Relaxed structures from a DFT study of Ge on Al's site next to Ge on Al's site in AlN (P63mc)

They can include metastable forms and reference structures, such as a clean host or a free molecule. Learned potentials proposed many of the starting structures, and made any amorphous part.

A periodic cell (Al78Ge2N80, charge +2), relaxed in HSE06:
160
Lattice="-12.419 0 0 6.2095 -5.3776 9.9362 -1.5524 13.4439 0" pbc="T T T"
Al -12.447 1.81 0.009
Al -9.291 1.81 0.012
Al -6.202 1.799 0.003
Al -3.11 1.797 0.002
Al -10.867 4.484 0.002
Al -7.763 4.484 0
Al -4.657 4.482 0.002
Al -1.553 4.483 0
Al -12.419 7.16 0.001
Al -9.314 7.165 0.001
Al -6.211 7.17 0.002
Al -3.105 7.169 0
Al -10.867 9.81 0.02
Al -1.554 9.831 0.011
Al -7.757 9.856 0.006
Al -4.66 9.857 0.001
Al -6.206 12.549 -0.001
Ge -12.441 12.561 0.013
Al -9.271 12.573 0.02
Al -3.133 12.564 0.007
N -10.862 -0.899 1.873
N -7.77 -0.898 1.893
N -4.659 -0.897 1.893
N -1.547 -0.897 1.893
N -9.316 1.788 1.895
N -6.213 1.788 1.897
N -3.103 1.789 1.897
N 0.004 1.787 1.893
N -10.867 4.48 1.897
N -7.765 4.48 1.899
N -4.658 4.478 1.903
N -1.55 4.48 1.897
N -9.317 7.174 1.897
N -6.212 7.172 1.905
N -3.102 7.173 1.901
N 0.001 7.175 1.896
N -10.869 9.868 1.893
N -7.765 9.862 1.899
N -4.656 9.861 1.898
N -1.549 9.864 1.895
Al -10.866 0.926 2.504
Al -7.76 0.9 2.494
Al -4.657 0.896 2.484
Al -1.555 0.898 2.49
Al -9.316 3.59 2.486
Al -6.213 3.583 2.479
Al -3.102 3.582 2.478
Al 0.001 3.588 2.485
Al -10.868 6.273 2.483
Al -7.767 6.273 2.478
Al -4.657 6.273 2.467
Al -1.549 6.272 2.478
Al -9.31 8.96 2.488
Al -6.21 8.967 2.479
Al -3.108 8.963 2.481
Al -0.001 8.959 2.492
Al -10.843 11.639 2.51
Al -1.578 11.638 2.503
Al -7.757 11.651 2.489
Al -4.661 11.653 2.485
N -9.321 -1.788 4.384
N -6.213 -1.789 4.382
N -3.103 -1.789 4.381
N 0.006 -1.788 4.381
N -7.764 0.896 4.384
N -4.658 0.896 4.38
N -1.551 0.896 4.382
N 1.552 0.889 4.381
N -9.317 3.581 4.382
N -6.211 3.584 4.384
N -3.104 3.584 4.383
N 0.001 3.581 4.381
N -7.766 6.274 4.386
N -4.656 6.275 4.38
N -1.551 6.274 4.383
N 1.551 6.274 4.382
N -9.319 8.967 4.382
N -6.211 8.967 4.386
N -3.102 8.966 4.384
N 0 8.966 4.383
Al -4.656 4.476 4.92
Al -6.213 7.172 4.911
Al -3.1 7.172 4.921
Al -7.762 -0.893 4.976
Al -4.658 -0.893 4.966
Al -1.553 -0.892 4.972
Al 1.551 -0.894 4.989
Al -9.314 1.791 4.974
Al -6.209 1.788 4.964
Al -3.105 1.789 4.963
Al -0.002 1.792 4.973
Al -7.767 4.475 4.957
Al -1.548 4.478 4.96
Al 1.55 4.48 4.965
Al -9.322 7.173 4.958
Al 0.002 7.171 4.963
Al -7.768 9.865 4.96
Al -4.655 9.867 4.958
Al -1.548 9.861 4.969
Al 1.549 9.86 4.974
N -6.208 -3.591 6.865
N -3.105 -3.586 6.865
N -0.003 -3.589 6.865
N 3.104 -3.583 6.868
N -7.762 -0.898 6.869
N -4.658 -0.897 6.864
N -1.552 -0.897 6.867
N 1.552 -0.897 6.875
N -6.206 1.797 6.864
N -3.109 1.797 6.864
N 0 1.791 6.868
N 3.104 1.791 6.869
N -7.762 4.482 6.865
N -4.658 4.505 6.865
N -1.553 4.482 6.863
N 1.552 4.483 6.864
N -9.31 7.173 6.864
N -6.192 7.16 6.86
N -3.125 7.16 6.865
N -0.006 7.174 6.863
Al -6.21 -1.787 7.448
Al -3.105 -1.782 7.448
Al 3.095 3.58 7.448
Al -7.786 6.26 7.417
Ge -4.657 6.274 7.418
Al 1.549 6.273 7.444
Al -6.209 8.991 7.418
Al 3.098 8.968 7.449
Al 0 -1.789 7.458
Al 3.104 -1.79 7.46
Al -7.763 0.895 7.453
Al -4.657 0.893 7.451
Al -1.551 0.896 7.452
Al 1.551 0.896 7.461
Al -6.233 3.568 7.453
Al -3.078 3.57 7.453
Al 0.005 3.581 7.451
Al -1.528 6.258 7.453
Al -3.103 8.992 7.455
Al 0.002 8.966 7.454
N -4.656 -4.505 9.343
N -1.556 -4.485 9.345
N 1.551 -4.483 9.349
N 4.659 -4.482 9.347
N -6.205 -1.798 9.346
N -3.11 -1.799 9.347
N -4.657 0.898 9.348
N 4.658 0.898 9.35
N -6.208 3.591 9.345
N -3.109 3.595 9.344
N 3.108 3.594 9.348
N -7.74 6.286 9.342
N -4.677 6.286 9.329
N -1.561 6.273 9.343
N 1.557 6.273 9.343
N -0.003 -1.793 9.353
N 3.105 -1.792 9.354
N -1.555 0.898 9.35
N 1.552 0.899 9.358
N -0.002 3.587 9.35

A periodic cell (Al78Ge2N80), relaxed in HSE06:
160
Lattice="-12.419 0 0 6.2095 -5.3776 9.9362 -1.5524 13.4439 0" pbc="T T T"
Al -10.869 4.482 0.004
Al -12.417 7.181 0.007
Al -9.32 7.174 0.004
Al -7.768 9.863 0.004
Al -4.654 9.866 0.007
Al -1.546 9.874 0.001
Al -6.21 12.544 0.005
Ge -12.413 12.532 0.068
N -7.786 -0.905 1.903
N -4.657 -0.896 1.9
N -1.529 -0.904 1.905
N -9.352 1.77 1.908
N -6.225 1.784 1.892
N -3.089 1.787 1.896
N 0.036 1.772 1.911
N -10.87 4.482 1.904
N -7.765 4.469 1.886
N -4.655 4.473 1.886
N -1.549 4.473 1.89
N -9.321 7.173 1.898
N -6.208 7.17 1.893
N -3.101 7.172 1.89
N 0.001 7.184 1.903
N -10.875 9.888 1.901
N -7.767 9.863 1.9
N -4.653 9.864 1.902
N -1.544 9.888 1.904
Al -7.757 0.875 2.5
Al -4.657 0.896 2.478
Al -1.559 0.876 2.503
Al -9.317 3.606 2.49
Al -6.209 3.579 2.47
Al -3.103 3.582 2.477
Al -0.002 3.607 2.497
Al -10.871 6.282 2.487
Al -7.764 6.273 2.465
Al -4.653 6.27 2.467
Al -1.551 6.276 2.475
Al -9.323 8.969 2.482
Al -6.21 8.967 2.476
Al -3.098 8.966 2.479
Al 0 8.979 2.5
Al -7.765 11.654 2.488
Al -4.656 11.655 2.489
Ge -10.868 0.921 2.629
Al -10.84 11.639 2.616
Al -1.583 11.637 2.621
N 1.549 -0.868 2.82
N -6.197 -1.783 4.381
N -3.119 -1.782 4.382
N -7.771 0.896 4.395
N -4.657 0.899 4.379
N -1.545 0.897 4.398
N -9.305 3.604 4.377
N -6.209 3.576 4.362
N -3.101 3.581 4.372
N -0.015 3.606 4.387
N -7.76 6.27 4.36
N -4.655 6.262 4.361
N -1.552 6.274 4.371
N 1.548 6.27 4.38
N -9.31 8.944 4.373
N -3.111 8.945 4.37
N -6.21 8.971 4.37
N -0.001 8.961 4.4
N -9.208 -1.863 4.515
N -0.109 -1.863 4.518
N 1.551 1.055 4.506
Al 1.551 -0.917 4.814
Al -7.749 4.485 4.949
Al -4.659 4.47 4.944
Al -9.313 7.163 4.95
Al -6.207 7.171 4.925
Al -3.107 7.164 4.946
Al -7.771 9.863 4.95
Al -4.649 9.864 4.949
Al -7.731 -0.9 5.023
Al -4.658 -0.894 4.973
Al -1.586 -0.899 5.025
Al -9.275 1.843 5.035
Al -6.206 1.793 4.97
Al -3.108 1.795 4.973
Al -0.04 1.843 5.037
Al -1.564 4.495 4.972
Al 1.552 4.484 4.976
Al -0.002 7.166 4.972
Al -1.572 9.819 5.021
Al 1.57 9.82 5.021
N -6.223 -3.581 6.843
N -3.092 -3.58 6.842
N 1.552 -0.887 6.815
N -7.756 4.469 6.837
N -4.66 4.466 6.831
N -9.32 7.17 6.84
N -6.208 7.168 6.808
N -3.097 7.172 6.836
N 0 -3.613 6.909
N 3.104 -3.613 6.909
N -7.742 -0.884 6.909
N -4.658 -0.898 6.875
N -1.574 -0.883 6.911
N -6.206 1.793 6.867
N -3.109 1.795 6.871
N -0.017 1.807 6.911
N 3.122 1.806 6.909
N -1.558 4.484 6.87
N 1.555 4.479 6.873
N -0.001 7.158 6.872
Al 0.011 -1.789 7.415
Al 3.094 -1.789 7.416
Al 1.553 0.885 7.437
Al -6.207 3.588 7.444
Al -7.761 6.27 7.382
Al -4.654 6.267 7.375
Al -6.21 8.963 7.373
Al -6.204 -1.8 7.464
Al -3.112 -1.8 7.464
Al -7.75 0.902 7.479
Al -4.658 0.896 7.457
Al -1.565 0.903 7.481
Al -3.113 3.59 7.453
Al -0.003 3.6 7.474
Al 3.113 3.6 7.471
Al -1.56 6.276 7.454
Al 1.558 6.275 7.453
Al 0 8.946 7.476
Al -3.113 8.952 7.454
Al 3.112 8.952 7.455
N -4.659 -4.443 9.239
N -7.798 6.25 9.243
N -4.616 6.246 9.235
N 0.001 -1.796 9.336
N 3.104 -1.795 9.336
N 1.553 0.895 9.345
N -6.209 3.592 9.346
N -1.568 -4.489 9.359
N 1.552 -4.488 9.37
N 4.671 -4.489 9.36
N -6.206 -1.803 9.366
N -3.111 -1.802 9.366
N -4.66 0.895 9.356
N -1.559 0.9 9.371
N 4.665 0.9 9.369
N -3.11 3.586 9.353
N 0 3.596 9.365
N 3.109 3.593 9.364
N -1.556 6.278 9.355
N 1.556 6.279 9.355
Al -6.193 -3.6 9.907
Al -3.123 -3.601 9.906
Al -0.006 -3.587 9.923
Al 3.11 -3.586 9.925
Al -1.548 -0.902 9.921
Al 1.553 -0.902 9.919
Al 4.653 -0.9 9.924
Al 0.003 1.794 9.931
Al 3.104 1.794 9.93
Al -4.661 4.495 9.932
Al -3.121 7.159 9.933
Al 3.121 7.16 9.934

A periodic cell (Al78Ge2N80, charge +2), relaxed in DD-r2SCAN (23.6% exact exchange):
160
Lattice="-12.3744 0 0 6.1872 -5.3583 9.9012 -1.5468 13.3956 0" pbc="T T T"
Al -12.402 1.803 0.008
Al -9.258 1.803 0.012
Al -6.18 1.792 0.003
Al -3.099 1.79 0.002
Al -10.828 4.468 0.002
Al -7.735 4.468 0
Al -4.641 4.466 0.002
Al -1.548 4.466 -0.001
Al -12.375 7.134 0.001
Al -9.281 7.139 0.001
Al -6.189 7.144 0.002
Al -3.094 7.143 0
Al -10.828 9.775 0.019
Al -7.73 9.82 0.006
Al -4.643 9.822 0.001
Al -1.549 9.796 0.01
Ge -12.396 12.516 0.013
Al -9.239 12.527 0.02
Al -6.184 12.504 -0.001
Al -3.121 12.518 0.007
N -10.823 -0.896 1.864
N -7.742 -0.895 1.886
N -4.642 -0.894 1.886
N -1.541 -0.894 1.886
N -9.283 1.781 1.888
N -6.191 1.782 1.89
N -3.092 1.782 1.89
N 0.004 1.78 1.886
N -10.828 4.464 1.89
N -7.737 4.464 1.892
N -4.641 4.462 1.896
N -1.544 4.464 1.89
N -9.284 7.149 1.89
N -6.19 7.146 1.898
N -3.091 7.147 1.894
N 0.001 7.149 1.889
N -10.83 9.832 1.885
N -7.737 9.826 1.892
N -4.64 9.826 1.891
N -1.544 9.828 1.888
Al -10.828 0.923 2.494
Al -7.733 0.897 2.485
Al -4.64 0.893 2.475
Al -1.55 0.895 2.481
Al -9.283 3.577 2.477
Al -6.19 3.57 2.47
Al -3.091 3.569 2.47
Al 0 3.575 2.476
Al -7.739 6.25 2.469
Al -1.543 6.249 2.47
Al -10.829 6.25 2.474
Al -4.64 6.25 2.458
Al -9.277 8.928 2.479
Al -6.188 8.934 2.47
Al -3.097 8.931 2.472
Al -0.002 8.927 2.483
Al -10.805 11.597 2.501
Al -7.729 11.609 2.48
Al -4.645 11.611 2.476
Al -1.572 11.596 2.493
N -9.287 -1.782 4.367
N -6.191 -1.783 4.366
N -3.092 -1.783 4.365
N 0.006 -1.782 4.364
N -7.736 0.892 4.368
N -4.641 0.893 4.364
N -1.546 0.893 4.367
N 1.546 0.886 4.364
N -9.283 3.568 4.367
N -6.188 3.572 4.369
N -3.094 3.572 4.368
N 0 3.568 4.365
N -7.738 6.252 4.37
N -4.64 6.252 4.364
N -1.547 6.252 4.368
N 1.545 6.251 4.366
N -9.285 8.935 4.366
N -6.189 8.934 4.371
N -3.091 8.933 4.368
N 0 8.933 4.367
Al -4.641 -0.89 4.949
Al -6.187 1.782 4.946
Al -3.095 1.782 4.946
Al -7.739 4.459 4.94
Al -4.64 4.46 4.903
Al -1.543 4.461 4.943
Al 1.545 4.463 4.948
Al -9.289 7.147 4.941
Al -6.19 7.146 4.894
Al -3.089 7.146 4.905
Al 0.002 7.145 4.945
Al -7.74 9.829 4.943
Al -4.639 9.831 4.941
Al -7.734 -0.89 4.958
Al -1.548 -0.889 4.954
Al 1.546 -0.891 4.971
Al -9.281 1.784 4.956
Al -0.002 1.785 4.955
Al -1.543 9.826 4.951
Al 1.544 9.824 4.957
N -6.185 -3.579 6.841
N -3.094 -3.574 6.841
N -0.003 -3.577 6.841
N 3.093 -3.571 6.844
N -7.734 -0.895 6.844
N -4.641 -0.894 6.84
N -1.547 -0.894 6.842
N -6.184 1.791 6.84
N -3.098 1.791 6.84
N 0 1.785 6.843
N 3.093 1.785 6.845
N -7.734 4.466 6.841
N -4.641 4.491 6.842
N -1.548 4.466 6.839
N 1.546 4.467 6.84
N -9.276 7.147 6.84
N -6.168 7.133 6.836
N -3.117 7.132 6.842
N -0.007 7.147 6.839
N 1.546 -0.894 6.85
Al -6.188 -1.781 7.422
Al -3.095 -1.776 7.422
Al -0.001 -1.783 7.432
Al 3.093 -1.784 7.433
Al -7.736 0.891 7.426
Al -4.641 0.89 7.425
Al -1.546 0.893 7.426
Al 1.545 0.893 7.434
Al -6.211 3.556 7.427
Al -3.068 3.558 7.427
Al 0.005 3.568 7.425
Al 3.084 3.567 7.422
Al -7.758 6.238 7.391
Al -1.523 6.235 7.426
Ge -4.641 6.251 7.393
Al 1.543 6.25 7.418
Al 0.001 8.934 7.428
Al 3.087 8.936 7.423
Al -6.187 8.957 7.392
Al -3.093 8.959 7.428
N -4.639 -4.492 9.31
N -1.551 -4.469 9.312
N 1.545 -4.468 9.316
N 4.642 -4.467 9.314
N -6.182 -1.792 9.313
N -3.099 -1.793 9.314
N -0.003 -1.787 9.32
N 3.094 -1.786 9.321
N -4.64 0.895 9.315
N -1.55 0.895 9.317
N 1.546 0.896 9.324
N 4.642 0.895 9.317
N -6.186 3.578 9.312
N -3.098 3.582 9.311
N -0.002 3.575 9.317
N 3.097 3.581 9.315
N -7.71 6.264 9.31
N -4.663 6.265 9.294
N -1.556 6.25 9.31
N 1.552 6.25 9.31

A periodic cell (Al78Ge2N80), relaxed in DD-r2SCAN (23.6% exact exchange):
160
Lattice="-12.3744 0 0 6.1872 -5.3583 9.9012 -1.5468 13.3956 0" pbc="T T T"
Al -10.83 4.466 0.005
Al -9.288 7.149 0.005
Al -12.373 7.156 0.007
Al -7.741 9.828 0.004
Al -4.637 9.831 0.008
Al -1.54 9.84 0.002
Al -6.188 12.499 0.006
Al -3.077 12.493 -0.001
Ge -12.369 12.487 0.06
N -7.76 -0.901 1.897
N -4.641 -0.893 1.893
N -1.523 -0.901 1.899
N -9.322 1.763 1.903
N -6.203 1.778 1.887
N -3.078 1.78 1.89
N 0.038 1.764 1.906
N -10.831 4.466 1.898
N -7.739 4.453 1.88
N -4.639 4.457 1.88
N -1.543 4.457 1.884
N -9.289 7.149 1.891
N -6.186 7.145 1.887
N -3.091 7.147 1.884
N 0.001 7.159 1.897
N -7.74 9.828 1.894
N -4.637 9.829 1.896
N -10.837 9.854 1.896
N -1.538 9.854 1.899
Al -7.731 0.872 2.492
Al -4.641 0.893 2.47
Al -1.552 0.873 2.495
Al -9.284 3.592 2.483
Al -6.187 3.567 2.462
Al -3.092 3.569 2.469
Al -0.002 3.594 2.49
Al -4.637 6.248 2.459
Al -10.833 6.26 2.479
Al -7.737 6.251 2.457
Al -1.545 6.254 2.466
Al -9.29 8.938 2.475
Al -6.188 8.935 2.467
Al -3.087 8.935 2.471
Al -0.001 8.948 2.492
Al -7.738 11.613 2.48
Al -4.639 11.614 2.481
Ge -10.829 0.917 2.623
Al -10.805 11.599 2.609
Al -1.575 11.598 2.613
N 1.543 -0.862 2.816
N -6.187 3.564 4.347
N -7.733 6.248 4.344
N -4.639 6.24 4.346
N -6.175 -1.776 4.366
N -3.108 -1.775 4.368
N -7.744 0.893 4.381
N -4.64 0.897 4.364
N -1.54 0.894 4.383
N -9.272 3.591 4.362
N -3.09 3.569 4.357
N -0.015 3.594 4.372
N 1.542 6.248 4.365
N -1.547 6.252 4.356
N -9.278 8.912 4.358
N -6.188 8.939 4.354
N -3.1 8.913 4.355
N -0.001 8.929 4.385
N -9.175 -1.856 4.5
N -0.11 -1.856 4.504
N 1.545 1.055 4.492
Al 1.545 -0.913 4.797
Al -7.722 4.469 4.932
Al -4.643 4.454 4.927
Al -9.281 7.138 4.933
Al -6.185 7.146 4.907
Al -3.096 7.139 4.929
Al -7.744 9.828 4.933
Al -4.633 9.829 4.932
Al -7.704 -0.897 5.006
Al -4.642 -0.891 4.956
Al -1.58 -0.896 5.008
Al -9.243 1.837 5.019
Al -6.185 1.787 4.953
Al -3.098 1.789 4.956
Al -0.04 1.837 5.021
Al -1.559 4.479 4.955
Al 1.546 4.469 4.959
Al -0.003 7.141 4.956
Al -1.567 9.784 5.004
Al 1.564 9.785 5.004
N -6.201 -3.567 6.819
N -3.082 -3.567 6.818
N 1.546 -0.884 6.793
N -6.184 1.787 6.844
N -3.098 1.789 6.847
N -7.729 4.454 6.813
N -4.643 4.45 6.807
N -1.553 4.468 6.846
N 1.549 4.464 6.849
N -9.287 7.145 6.816
N -6.186 7.142 6.782
N -3.087 7.147 6.812
N -0.001 7.133 6.848
N 0 -3.6 6.885
N 3.093 -3.6 6.885
N -7.714 -0.88 6.885
N -4.642 -0.894 6.851
N -1.569 -0.879 6.887
N -0.018 1.801 6.887
N 3.11 1.8 6.885
Al -4.638 6.245 7.348
Al -6.188 8.93 7.346
Al -6.182 -1.793 7.438
Al -3.101 -1.793 7.438
Al 0.01 -1.782 7.39
Al 3.082 -1.782 7.391
Al -4.642 0.893 7.431
Al 1.547 0.883 7.411
Al -6.186 3.576 7.418
Al -3.102 3.577 7.427
Al -0.003 3.587 7.448
Al 3.102 3.587 7.445
Al -7.733 6.249 7.355
Al -1.555 6.254 7.428
Al 1.552 6.253 7.428
Al -3.102 8.92 7.429
Al 3.1 8.92 7.43
Al -7.722 0.899 7.453
Al -1.56 0.9 7.455
Al -0.001 8.914 7.451
N -4.642 -4.431 9.205
N -7.767 6.23 9.209
N -4.603 6.226 9.201
N -1.563 -4.473 9.326
N 1.546 -4.471 9.337
N 4.654 -4.473 9.328
N -6.184 -1.797 9.333
N -3.101 -1.797 9.334
N 0.001 -1.789 9.304
N 3.093 -1.788 9.304
N -4.644 0.892 9.323
N -1.554 0.897 9.338
N 1.547 0.892 9.313
N 4.648 0.897 9.336
N -6.187 3.58 9.314
N -3.1 3.575 9.321
N -0.001 3.583 9.333
N 3.098 3.582 9.332
N -1.552 6.256 9.322
N 1.551 6.257 9.322
Al -6.17 -3.588 9.874
Al -3.113 -3.589 9.873
Al -0.007 -3.574 9.889
Al 3.099 -3.573 9.891
Al -1.544 -0.899 9.887
Al 1.547 -0.898 9.885
Al 4.636 -0.897 9.89
Al 0.003 1.788 9.896
Al 3.093 1.789 9.895
Al -4.645 4.481 9.898
Al -3.111 7.134 9.899

A periodic cell (Al78Ge2N80, charge +2), relaxed in r2SCAN:
160
Lattice="-12.4284 0 0 6.2142 -5.3816 9.9578 -1.5535 13.4541 0" pbc="T T T"
Al -12.458 1.812 0.01
Al -9.297 1.811 0.014
Al -6.206 1.8 0.004
Al -3.113 1.798 0.003
Al -10.876 4.487 0.003
Al -7.768 4.487 0.001
Al -4.661 4.485 0.002
Al -1.555 4.486 0
Al -12.429 7.164 0.002
Al -9.321 7.17 0.002
Al -6.216 7.175 0.002
Al -3.107 7.174 0
Al -10.875 9.816 0.021
Al -1.556 9.837 0.012
Al -7.763 9.863 0.007
Al -4.664 9.865 0.002
Ge -12.452 12.571 0.015
Al -9.277 12.583 0.022
Al -6.21 12.559 0
Al -3.136 12.574 0.009
N -10.871 -0.9 1.88
N -7.775 -0.899 1.896
N -4.662 -0.898 1.896
N -1.549 -0.898 1.896
N -9.323 1.789 1.899
N -6.218 1.79 1.9
N -3.106 1.79 1.9
N 0.003 1.789 1.897
N -10.875 4.484 1.9
N -7.771 4.483 1.901
N -4.661 4.482 1.905
N -1.551 4.483 1.9
N -9.324 7.179 1.9
N -6.217 7.177 1.907
N -3.104 7.178 1.903
N 0.001 7.18 1.899
N -10.877 9.874 1.896
N -7.771 9.869 1.902
N -4.66 9.869 1.901
N -1.551 9.871 1.899
Al -10.875 0.928 2.51
Al -7.766 0.901 2.501
Al -4.661 0.897 2.49
Al -1.557 0.899 2.497
Al -9.323 3.593 2.492
Al -6.217 3.586 2.485
Al -3.105 3.585 2.484
Al 0 3.592 2.492
Al -10.876 6.278 2.489
Al -7.773 6.277 2.484
Al -4.66 6.277 2.472
Al -1.55 6.276 2.484
Al -9.317 8.967 2.494
Al -6.215 8.973 2.485
Al -3.111 8.969 2.487
Al -0.002 8.965 2.499
Al -10.851 11.647 2.516
Al -1.58 11.646 2.509
Al -7.762 11.659 2.495
Al -4.665 11.661 2.492
N -9.328 -1.79 4.391
N -6.218 -1.791 4.39
N -3.106 -1.791 4.389
N 0.005 -1.79 4.389
N -7.77 0.896 4.393
N -4.661 0.897 4.388
N -1.553 0.897 4.391
N 1.553 0.89 4.389
N -9.324 3.584 4.391
N -6.216 3.587 4.392
N -3.107 3.587 4.391
N 0 3.584 4.389
N -7.772 6.279 4.393
N -4.66 6.279 4.387
N -1.553 6.279 4.391
N 1.552 6.278 4.39
N -9.326 8.974 4.39
N -6.216 8.973 4.394
N -3.105 8.973 4.392
N 0 8.972 4.391
Al -4.66 4.48 4.931
Al -6.217 7.177 4.921
Al -3.103 7.177 4.932
Al -7.768 -0.894 4.987
Al -4.661 -0.894 4.978
Al -1.555 -0.893 4.983
Al 1.553 -0.895 4.999
Al -9.321 1.792 4.985
Al -6.214 1.79 4.976
Al -3.108 1.79 4.975
Al -0.002 1.793 4.985
Al -7.773 4.479 4.969
Al -1.55 4.481 4.972
Al 1.551 4.483 4.977
Al -9.329 7.179 4.969
Al 0.002 7.176 4.974
Al -7.774 9.872 4.972
Al -4.659 9.874 4.97
Al -1.549 9.868 4.98
Al 1.55 9.867 4.986
N -6.213 -3.594 6.878
N -3.108 -3.589 6.878
N -0.003 -3.592 6.879
N 3.106 -3.586 6.882
N -7.768 -0.899 6.882
N -4.662 -0.898 6.878
N -1.554 -0.898 6.88
N 1.553 -0.898 6.888
N -6.211 1.798 6.878
N -3.112 1.799 6.878
N 0 1.793 6.882
N 3.106 1.792 6.882
N -7.768 4.485 6.879
N -4.661 4.505 6.878
N -1.554 4.485 6.877
N 1.553 4.487 6.878
N -9.317 7.179 6.878
N -6.199 7.167 6.872
N -3.125 7.166 6.878
N -0.007 7.179 6.877
Al -7.793 6.264 7.434
Ge -4.661 6.278 7.435
Al -6.214 8.998 7.435
Al -6.215 -1.789 7.465
Al -3.108 -1.783 7.466
Al -0.001 -1.791 7.474
Al 3.107 -1.792 7.476
Al -7.77 0.895 7.469
Al -4.661 0.894 7.469
Al -1.552 0.897 7.469
Al 1.552 0.897 7.477
Al -6.239 3.571 7.471
Al -3.08 3.573 7.471
Al 0.005 3.583 7.468
Al 3.098 3.582 7.465
Al -1.529 6.262 7.47
Al 1.55 6.277 7.461
Al -3.106 8.999 7.472
Al 0.001 8.973 7.471
Al 3.101 8.975 7.466
N -4.66 -4.505 9.362
N -1.557 -4.488 9.365
N 1.552 -4.487 9.368
N 4.661 -4.485 9.367
N -6.21 -1.799 9.366
N -3.112 -1.8 9.366
N -0.003 -1.794 9.372
N 3.107 -1.794 9.373
N -4.661 0.898 9.368
N -1.556 0.899 9.369
N 1.553 0.9 9.376
N 4.662 0.899 9.369
N -6.213 3.592 9.364
N -3.111 3.597 9.364
N -0.002 3.59 9.369
N 3.11 3.596 9.367
N -7.749 6.289 9.361
N -4.678 6.289 9.351
N -1.562 6.277 9.363
N 1.558 6.278 9.363

A periodic cell (Al78Ge2N80), relaxed in r2SCAN:
160
Lattice="-12.4284 0 0 6.2142 -5.3816 9.9578 -1.5535 13.4541 0" pbc="T T T"
Al -10.878 4.486 0.005
Al -12.427 7.186 0.008
Al -9.327 7.179 0.006
Al -7.774 9.871 0.005
Al -4.658 9.874 0.008
Al -1.549 9.88 0.002
Al -3.094 12.548 0
Al -6.215 12.554 0.007
Ge -12.423 12.543 0.07
N -7.791 -0.904 1.907
N -4.661 -0.896 1.904
N -1.532 -0.904 1.909
N -9.356 1.775 1.911
N -6.229 1.786 1.897
N -3.093 1.789 1.9
N 0.031 1.777 1.914
N -10.878 4.486 1.907
N -7.772 4.474 1.891
N -4.659 4.477 1.89
N -1.551 4.477 1.894
N -9.328 7.179 1.901
N -6.213 7.176 1.897
N -3.105 7.177 1.895
N 0 7.189 1.907
N -10.884 9.895 1.906
N -7.773 9.87 1.904
N -4.658 9.872 1.906
N -1.546 9.895 1.908
Al -7.762 0.876 2.508
Al -4.661 0.897 2.486
Al -1.561 0.877 2.51
Al -9.324 3.61 2.498
Al -6.214 3.583 2.478
Al -3.106 3.585 2.484
Al -0.002 3.611 2.505
Al -10.88 6.288 2.494
Al -7.77 6.279 2.474
Al -4.658 6.275 2.475
Al -1.552 6.282 2.482
Al -9.33 8.975 2.49
Al -6.215 8.974 2.483
Al -3.101 8.973 2.486
Al -0.001 8.986 2.507
Al -7.77 11.663 2.495
Al -4.66 11.664 2.496
Ge -10.876 0.922 2.633
Al -10.846 11.647 2.623
Al -1.587 11.645 2.627
N 1.55 -0.871 2.818
N -6.202 -1.784 4.39
N -3.122 -1.783 4.392
N -7.777 0.897 4.405
N -4.661 0.9 4.389
N -1.547 0.898 4.407
N -9.313 3.607 4.387
N -6.214 3.579 4.372
N -3.104 3.585 4.382
N -0.015 3.609 4.397
N -7.766 6.275 4.37
N -4.66 6.268 4.371
N -1.554 6.28 4.38
N 1.548 6.275 4.389
N -9.318 8.951 4.382
N -6.215 8.977 4.379
N -3.114 8.952 4.379
N -0.001 8.969 4.409
N -9.216 -1.864 4.522
N -0.109 -1.863 4.525
N 1.552 1.054 4.516
Al 1.552 -0.918 4.822
Al -6.212 7.177 4.939
Al -7.738 -0.901 5.035
Al -4.662 -0.895 4.985
Al -1.587 -0.9 5.037
Al -9.283 1.844 5.047
Al -6.212 1.795 4.983
Al -3.111 1.797 4.986
Al -0.04 1.845 5.048
Al -7.756 4.489 4.963
Al -4.663 4.474 4.957
Al -1.566 4.499 4.985
Al 1.553 4.489 4.988
Al -9.321 7.169 4.963
Al -3.11 7.171 4.959
Al -0.003 7.172 4.985
Al -1.574 9.827 5.033
Al 1.571 9.828 5.033
Al -7.777 9.871 4.962
Al -4.653 9.872 4.962
N 1.553 -0.888 6.829
N -4.664 4.469 6.846
N -6.213 7.174 6.825
N -6.228 -3.583 6.857
N -3.094 -3.582 6.856
N 0 -3.614 6.922
N 3.106 -3.614 6.923
N -7.749 -0.884 6.922
N -4.662 -0.898 6.889
N -1.575 -0.884 6.924
N -6.211 1.795 6.882
N -3.112 1.797 6.885
N -0.017 1.809 6.924
N 3.123 1.807 6.922
N -7.763 4.473 6.852
N -1.559 4.488 6.885
N 1.555 4.483 6.887
N -9.328 7.177 6.854
N -3.1 7.178 6.851
N -0.001 7.165 6.886
Al 0.01 -1.79 7.434
Al 3.095 -1.789 7.435
Al -7.768 6.275 7.401
Al -4.657 6.272 7.395
Al -6.215 8.971 7.392
Al -6.21 -1.8 7.481
Al -3.114 -1.8 7.481
Al -7.756 0.903 7.496
Al -4.662 0.897 7.475
Al -1.566 0.904 7.498
Al 1.553 0.886 7.454
Al -6.213 3.591 7.462
Al -3.115 3.593 7.471
Al -0.003 3.602 7.491
Al 3.115 3.602 7.488
Al -1.562 6.282 7.472
Al 1.559 6.281 7.472
Al -3.115 8.959 7.471
Al -0.001 8.954 7.494
Al 3.113 8.959 7.473
N -4.663 -4.436 9.258
N -4.612 6.247 9.255
N -7.812 6.25 9.263
N -1.569 -4.492 9.378
N 1.553 -4.49 9.389
N 4.673 -4.491 9.38
N -6.213 -1.801 9.385
N -3.112 -1.801 9.385
N 0.001 -1.796 9.356
N 3.106 -1.796 9.357
N -4.664 0.897 9.376
N -1.56 0.901 9.39
N 1.553 0.895 9.365
N 4.667 0.901 9.388
N -6.214 3.595 9.367
N -3.112 3.588 9.373
N -0.001 3.598 9.384
N 3.11 3.595 9.384
N -1.557 6.283 9.375
N 1.556 6.284 9.375
Al -6.2 -3.6 9.93
Al -3.125 -3.601 9.928
Al -0.006 -3.589 9.946
Al 3.112 -3.588 9.948
Al -1.55 -0.902 9.945
Al 1.554 -0.902 9.943
Al 4.656 -0.9 9.948
Al 0.003 1.796 9.954
Al 3.105 1.795 9.953
Al -4.664 4.497 9.955
Al -3.122 7.166 9.956
